When the reaction O-H* + GaMe3 → O-GaMe2* + CH4 (GaMe3 = trimethylgallium) on a-HfO₂ with a surface OH coverage of 6.7 per nm² (1.19 nm² slab cell, gas phase at 10 Pa) is calculated with transition-state theory on optB88-vdW//r²SCAN+rVV10 (remark: r2SCAN+rVV10 missed its lab check on sticking probabilities; one patch of a glass that a learned potential made), the Arrhenius activation energy referenced to the adsorbed state at 250 °C is 0.43 eV, the log10[k(250 °C)/s⁻¹] for the adsorbed precursor state reacting is 8.0, the common logarithm of the rate coefficient for the reverse process (per second) at 250 °C is -5.4 and the decadic logarithm of the reaction probability per incident molecule at 250 °C is -1.0.
When the reaction O-H* + Si2Cl6 → O-Si(SiCl3)Cl2* + HCl at a full inhibitor layer of (dimethylamino)trimethylsilane (bound by SiMe3(NMe2) + H* → SiC3H9* + C2H7N; 0.7 per nm²) on methylated a-SiO₂ (SiOCH model) with 2.8 Si-CH₃ and 1.4 OH per nm² (1.45 nm² slab cell, gas phase at 10 Pa) is calculated with transition-state theory on rev-vdW-DF2//r²SCAN+rVV10 (remark: not checked against measurements; one patch of a glass that a learned potential made; the slab may have a lower form; with estimated vibrations), the Arrhenius activation energy referenced to the adsorbed state at 400 °C is 1.31 eV, the log10[k(400 °C)/s⁻¹] for the adsorbed precursor state reacting is 1.7, the common logarithm of the rate coefficient for the reverse process (per second) at 400 °C is 2.8, the Arrhenius activation energy of the gaseous product's desorption step, 400 °C is 0.22 eV, the log10 of the first-order rate constant for desorption of the gaseous product in s⁻¹ at 400 °C is 12.8 and the decadic logarithm of the reaction probability per incident molecule at 400 °C is -12.8.
When the reaction C11H19O2* + H2 → Hthd + H* at a full inhibitor layer of 2,2,6,6-tetramethyl-3,5-heptanedione (enol) (bound by Hthd → C11H19O2* + ½ H2; 1.3 per nm²) on bare copper(111) (1.48 nm² slab cell, gas phase at 10 Pa) is calculated with transition-state theory on rev-vdW-DF2//r²SCAN+rVV10 (remark: r2SCAN+rVV10 missed its lab check on layers' densities and losses), the Arrhenius activation energy referenced to the adsorbed state at 250 °C is 0.28 eV, the log10[k(250 °C)/s⁻¹] for the adsorbed precursor state reacting is 8.6, the common logarithm of the rate coefficient for the reverse process (per second) at 250 °C is 2.6, the Arrhenius activation energy of the gaseous product's desorption step, 250 °C is 0.87 eV, the log10 of the first-order rate constant for desorption of the gaseous product in s⁻¹ at 250 °C is 8.7 and the decadic logarithm of the reaction probability per incident molecule at 250 °C is -5.8.
We ran transition-state theory on HSE06-D3(BJ)//r²SCAN+rVV10 on the reaction MoO2Br2 → MoO2Br2* (in which the surface's Si-N bond parts) at a full inhibitor layer of acetic acid (bound by AcOH + NH2* → C2H3O2* + NH3; 4.3 per nm²) on amorphous Si3N4 with 4.3 NH2 and 4.3 NH per nm² (1.16 nm² cell, gas at 10 Pa) (remark: not checked against measurements; its edge-sharing tetrahedra may be unusually reactive; one patch of a glass that a learned potential made; the slab has a lower form; with estimated vibrations) and found that its Arrhenius activation energy referenced to the adsorbed state at 400 °C is 1.08 eV, its log10[k(400 °C)/s⁻¹] for the adsorbed precursor state reacting is 4.4, its common logarithm of the rate coefficient for the reverse process (per second) at 400 °C is 4.2 and its base-10 logarithm of the per-site forward rate in s⁻¹ at 400 °C, assuming no reverse reaction is -0.6.
When the reaction HfCp(NMe2)3 → C11H22HfN3* + H* (by C-H scission; HfCp(NMe2)3 = (cyclopentadienyl)tris(dimethylamido)hafnium) at a full inhibitor layer of N,N-dimethylaniline (bound by PhNMe2 → C8H10N* + ½ H2; 1.9 per nm²), less one molecule per cell, on bare Ru(0001) (1.57 nm² cell, gas at 10 Pa) is calculated with transition-state theory on optB88-vdW//r²SCAN+rVV10 (remark: not checked against measurements; with estimated vibrations), the Arrhenius activation energy referenced to the adsorbed state at 250 °C is 0.09 eV, the log10[k(250 °C)/s⁻¹] for the adsorbed precursor state reacting is 7.5, the common logarithm of the rate coefficient for the reverse process (per second) at 250 °C is 5.8 and the decadic logarithm of the reaction probability per incident molecule at 250 °C is 0.0.
We ran transition-state theory on r²SCAN+rVV10 on the reaction [C4H7O]* + Mo(cht)(CO)3 → [C4H7O]Mo(cht)(CO)2* + CO (Mo(cht)(CO)3 = tricarbonyl(cycloheptatriene)molybdenum) at a full inhibitor layer of butanal (bound by butanal → C4H7O* + ½ H2; 5.6 per nm²) on bare TiN(100) (1.78 nm² cell, gas at 10 Pa) (remark: not checked against measurements; a spectator ligand has slipped on or left its metal; its electronic state is in doubt; with estimated vibrations) and found that its Arrhenius activation energy referenced to the adsorbed state at 250 °C is 2.92 eV, its log₁₀ of the Arrhenius prefactor for the surface reaction starting from the adsorbed state, in s⁻¹, at 250 °C is 10.8 and its log10[k(250 °C)/s⁻¹] for the adsorbed precursor state reacting is -17.3.
When the reaction O-H* + Hf(NMe2)4 → O-Hf(NMe2)3* + HNMe2 (Hf(NMe2)4 = tetrakis(dimethylamido)hafnium) at a full inhibitor layer of acetic acid (bound by AcOH + OH* → C2H3O2* + H2O; 3.4 per nm²) on amorphous WO₃ slab with a surface OH density of 4.1 per nm², modeling the native oxide on tungsten (1.46 nm² slab cell, gas phase at 10 Pa) is calculated with transition-state theory on rev-vdW-DF2//r²SCAN+rVV10 (remark: not checked against measurements; from a constrained structure, not a true saddle; may be too low, as electrons probably enter the slab's coarsely sampled conduction band; one patch of a glass that a learned potential made; the true top may be higher; with estimated vibrations), the Arrhenius activation energy referenced to the adsorbed state at 250 °C is 0.64 eV, the log10[k(250 °C)/s⁻¹] for the adsorbed precursor state reacting is 7.3, the common logarithm of the rate coefficient for the reverse process (per second) at 250 °C is 5.2 and the decadic logarithm of the reaction probability per incident molecule at 250 °C is -5.1.
We ran transition-state theory on rev-vdW-DF2//r²SCAN+rVV10 on the reaction Hf(NMe2)4 → C8H23HfN4* + H* (by C-H scission; Hf(NMe2)4 = tetrakis(dimethylamido)hafnium) at a full inhibitor layer of butanal (bound by butanal → C4H7O* + ½ H2; 5.9 per nm²) on bare molybdenum(110) (1.54 nm² slab cell, gas phase at 10 Pa) (remark: not checked against measurements; a higher saddle may lie on the way; with estimated vibrations) and found that its Arrhenius activation energy referenced to the adsorbed state at 250 °C is 3.13 eV, its log10[k(250 °C)/s⁻¹] for the adsorbed precursor state reacting is -21.1 and its decadic logarithm of the reaction probability per incident molecule at 250 °C is -36.3.
We ran transition-state theory on HSE06-D3(BJ)//r²SCAN+rVV10 on the reaction O-H* + Hf(NMe2)4 → O-Hf(NMe2)3* + HNMe2 (Hf(NMe2)4 = tetrakis(dimethylamido)hafnium) at a full inhibitor layer of 3-hexyne (bound by hexyne + H* → C6H11*; 2.7 per nm²), less one molecule per cell, on a-TiO₂ with a surface OH coverage of 4.1 per nm² (1.46 nm² slab cell, gas phase at 10 Pa) (remark: not checked against measurements; from a constrained structure, not a true saddle; one patch of a glass that a learned potential made; the top may be a constrained point on the way into the layer; with estimated vibrations) and found that its Arrhenius activation energy referenced to the adsorbed state at 250 °C is 0.41 eV, its log10[k(250 °C)/s⁻¹] for the adsorbed precursor state reacting is 8.1, its common logarithm of the rate coefficient for the reverse process (per second) at 250 °C is -2.1 and its decadic logarithm of the reaction probability per incident molecule at 250 °C is -3.1.
When the reaction Mo(CO)6 → Mo(CO)5* + CO on Si₀.₅Ge₀.₅(100)-2×1 surface with one hydrogen atom bonded to each end of every dimer (1.22 nm² slab cell, gas phase at 10 Pa) is calculated with transition-state theory on HSE06-D3(BJ)//r²SCAN+rVV10 (remark: r2SCAN+rVV10 missed its lab check on sticking probabilities; one random arrangement of the alloy), the Arrhenius activation energy referenced to the adsorbed state at 250 °C is 1.32 eV, the log10[k(250 °C)/s⁻¹] for the adsorbed precursor state reacting is 1.0, the common logarithm of the rate coefficient for the reverse process (per second) at 250 °C is 4.5 and the decadic logarithm of the reaction probability per incident molecule at 250 °C is -11.2.
We ran transition-state theory on rev-vdW-DF2//r²SCAN+rVV10 on the reaction C4H11OSi* + H2O → SiMe3(OMe) + OH* at a full inhibitor layer of methoxytrimethylsilane (bound by SiMe3(OMe) → SiC4H11O* + ½ H2; 2.7 per nm²) on bare tungsten(110) (1.48 nm² slab cell, gas phase at 10 Pa) (remark: r2SCAN+rVV10 missed its lab check on layers' densities and losses; some of the layer's molecules broke further as it was packed) and found that its Arrhenius activation energy referenced to the adsorbed state at 250 °C is 0.48 eV, its log10[k(250 °C)/s⁻¹] for the adsorbed precursor state reacting is 6.5, its common logarithm of the rate coefficient for the reverse process (per second) at 250 °C is 2.1 and its decadic logarithm of the reaction probability per incident molecule at 250 °C is -7.1.
We ran transition-state theory on ωB97M-V//r²SCAN+rVV10 on the reaction O-H* + MoO2Cl2 → O-MoO2Cl* + HCl on amorphous MoO3 with 4.1 OH per nm² (a model of molybdenum's native oxide) (1.46 nm² cell, gas at 10 Pa) (remark: r2SCAN+rVV10 missed its lab check on sticking probabilities; an upper limit; from a constrained structure, not a true saddle; one patch of a glass that a learned potential made; with estimated vibrations) and found that its Arrhenius activation energy referenced to the adsorbed state at 250 °C is 1.01 eV, its log10[k(250 °C)/s⁻¹] for the adsorbed precursor state reacting is 3.4 and its decadic logarithm of the reaction probability per incident molecule at 250 °C is -8.6.
We ran transition-state theory on r²SCAN+rVV10 on the reaction C6H6N* + H2O → aniline + OH* at a full inhibitor layer of aniline (bound by aniline + OH* → C6H6N* + H2O; 2.3 per nm²) on hydroxylated m-ZrO₂(1̄11) slab carrying 4.5 bridging OH per nm² (1.33 nm² slab cell, gas phase at 10 Pa) (remark: this method missed its lab check on layers' densities and losses) and found that its Arrhenius activation energy referenced to the adsorbed state at 250 °C is 0.34 eV, its log₁₀ of the Arrhenius prefactor for the surface reaction starting from the adsorbed state, in s⁻¹, at 250 °C is 12.8, its log10[k(250 °C)/s⁻¹] for the adsorbed precursor state reacting is 9.6, its common logarithm of the rate coefficient for the reverse process (per second) at 250 °C is 9.1, its Arrhenius activation energy of the gaseous product's desorption step, 250 °C is 1.13 eV and its log10(A_des / s⁻¹) for the gaseous product at 250 °C is 18.4.
When the reaction acetone → acetone* (bound by its C and its O) on amorphous Al2O3 with 7.2 OH per nm² (1.11 nm² cell, gas at 10 Pa) is calculated with transition-state theory on optB88-vdW//r²SCAN+rVV10 (remark: r2SCAN+rVV10 missed its lab check on sticking probabilities; a lower path may exist; includes a surface proton's move; one patch of a glass that a learned potential made; the slab has a lower form), the Arrhenius activation energy referenced to the adsorbed state at 250 °C is 1.12 eV, the log10[k(250 °C)/s⁻¹] for the adsorbed precursor state reacting is 1.2 and the base-10 logarithm of the per-site forward rate in s⁻¹ at 250 °C, assuming no reverse reaction is -2.4.
We ran transition-state theory on optB88-vdW//r²SCAN+rVV10 on the reaction Ru(tmm)(CO)3 → Ru(tmm)(CO)2* + CO (Ru(tmm)(CO)3 = tricarbonyl(trimethylenemethane)ruthenium) at a full inhibitor layer of ethanol (bound by EtOH + OH* → C2H5O* + H2O; 5.6 per nm²), less one molecule per cell, on Cu₂O(100) with 5.6 bridging OH/nm² (model of native copper oxide) (1.43 nm² slab cell, gas phase at 10 Pa) (remark: not checked against measurements; with estimated vibrations) and found that its Arrhenius activation energy referenced to the adsorbed state at 250 °C is 2.56 eV, its log10[k(250 °C)/s⁻¹] for the adsorbed precursor state reacting is -12.3, its common logarithm of the rate coefficient for the reverse process (per second) at 250 °C is 0.7, its Arrhenius activation energy of the gaseous product's desorption step, 250 °C is 1.06 eV, its log10 of the first-order rate constant for desorption of the gaseous product in s⁻¹ at 250 °C is 5.6 and its decadic logarithm of the reaction probability per incident molecule at 250 °C is -23.4.
When the reaction AsH3 → AsH2* + H* on clean Ge(100)-p(2×2) with buckled dimers (1.28 nm² slab cell, gas phase at 10 Pa) is calculated with transition-state theory on r²SCAN+rVV10 (remark: this method missed its lab check on sticking probabilities; a lower path may exist), the Arrhenius activation energy referenced to the adsorbed state at 250 °C is 0.32 eV, the log₁₀ of the Arrhenius prefactor for the surface reaction starting from the adsorbed state, in s⁻¹, at 250 °C is 12.3, the log10[k(250 °C)/s⁻¹] for the adsorbed precursor state reacting is 9.3, the common logarithm of the rate coefficient for the reverse process (per second) at 250 °C is 2.0 and the base-10 logarithm of the per-site forward rate in s⁻¹ at 250 °C, assuming no reverse reaction is 4.3.
We ran transition-state theory on optB88-vdW//r²SCAN+rVV10 on the reaction Ru(chd)(CO)3 → Ru(chd)(CO)2* + CO (Ru(chd)(CO)3 = tricarbonyl(1,3-cyclohexadiene)ruthenium) on AlN(0001) with 0.75 ML NH₂ + 0.25 ML NH₃ on the surface Al atoms (1.00 nm² slab cell, gas phase at 10 Pa) (remark: r2SCAN+rVV10 missed its lab check on sticking probabilities; the polar slab has an unscreened field) and found that its Arrhenius activation energy referenced to the adsorbed state at 250 °C is 1.96 eV, its log10[k(250 °C)/s⁻¹] for the adsorbed precursor state reacting is -5.3, its common logarithm of the rate coefficient for the reverse process (per second) at 250 °C is 11.8 and its decadic logarithm of the reaction probability per incident molecule at 250 °C is -17.3.
When the reaction Si-H* + butanal → Si-(butanal·H)* on Si(100)-2×1:H, with a single H on every dimer atom (1.18 nm² slab cell, gas phase at 10 Pa) is calculated with transition-state theory on ωB97M-V//r²SCAN+rVV10 (remark: r2SCAN+rVV10 missed its lab check on sticking probabilities), the Arrhenius activation energy referenced to the adsorbed state at 250 °C is 1.30 eV, the log10[k(250 °C)/s⁻¹] for the adsorbed precursor state reacting is -0.9, the common logarithm of the rate coefficient for the reverse process (per second) at 250 °C is -11.9 and the decadic logarithm of the reaction probability per incident molecule at 250 °C is -14.0.